Ba2CuAu3Al4 (P-4m2); r²SCAN; formation energy per atom -0.53 eV per atom